First-principles data

Calculations on BiNaO6TiZr (No. 8) with GGA-PBEsol (remark: doubtful: it includes the strain energy of another functional's geometry) yield a formation energy of -2.47 eV/atom. Calculations on HfZrTi2W8 (P3m1) (+2.4% biaxial strain in the (0001) plane) with GGA-PBEsol yield a theoretical band gap of 0.00 eV.